Computed values

clean p(2×2)-reconstructed Si(100) surface with asymmetric (buckled) dimers after uptake of 8.5 Br atoms/nm², removal of one surface atom as SiBr4(g), 1.18 nm² supercell by rev-vdW-DF2//r2SCAN+rVV10 (remark: not checked against measurements; a rebuilt layer, which a real surface needn't reach; an upper bound) → removal energy at the easiest site found, with any ligands taken from the surface 2.10 eV
HBr/AlN(10-10) (6.5 molecules nm⁻² adsorbed on the clean surface), removal of one surface atom as AlBr3(g), 0.93 nm² supercell by r2SCAN+rVV10 (remark: not checked against measurements; an upper bound) → removal energy at the easiest site found, with any ligands taken from the surface 4.63 eV
initially bare rutile TiO2(110) surface at HCl coverage of 3.5 nm⁻², removal of one surface atom as H2O(g), 1.15 nm² supercell by HSE06//r2SCAN+rVV10 (remark: not checked against measurements; a rebuilt layer, which a real surface needn't reach; an upper bound; sensitive to the slab's thickness) → removal energy at the easiest site found, with any ligands taken from the surface 1.12 eV
clean Cu(110) surface after uptake of 8.4 O atoms/nm², removal of one surface atom as CuO(g), 0.72 nm² supercell by RPBE//r2SCAN+rVV10 (remark: not checked against measurements; a rebuilt layer, which a real surface needn't reach; an upper bound) → removal energy at the easiest site found, with any ligands taken from the surface 3.99 eV
Ge(111) with top-site H termination (one H per top Ge atom) and 4.8 I per nm² substituted for H, removal of one surface atom as GeI4(g), 1.25 nm² supercell by r2SCAN+rVV10 (remark: not checked against measurements; an upper bound) → removal energy at the easiest site found, with any ligands taken from the surface 5.78 eV
initially bare Si0.5Ge0.5(100), with buckled dimers (p(2×2)), after adsorbing 8.2 F per nm², removal of one surface atom as SiF4(g), 1.23 nm² supercell by rev-vdW-DF2//r2SCAN+rVV10 (remark: not checked against measurements; a rebuilt layer, which a real surface needn't reach; an upper bound; one random arrangement of the alloy) → removal energy at the easiest site found, with any ligands taken from the surface 1.47 eV
clean Al(111) surface after uptake of 4.8 I atoms/nm², removal of one surface atom as AlI(g), 0.83 nm² supercell by rev-vdW-DF2//r2SCAN+rVV10 (remark: not checked against measurements; an upper bound) → removal energy at the easiest site found, with any ligands taken from the surface 2.15 eV
clean Ru(0001) surface after uptake of 1.3 S atoms/nm², removal of one surface atom as Ru(g), 0.76 nm² supercell by RPBE//r2SCAN+rVV10 (remark: not checked against measurements; an upper bound) → removal energy at the easiest site found, with any ligands taken from the surface 7.72 eV